First-principles data

r2SCAN gives RaGd2PdO5 in P4/mbm, tetragonal a mean Bader basin volume (Ra) of 24.8 Å³, a mean Bader basin volume (Gd) of 13.9 Å³, a mean Bader basin volume (Pd) of 16.1 Å³ and a mean Bader basin volume (O) of 12.5 Å³.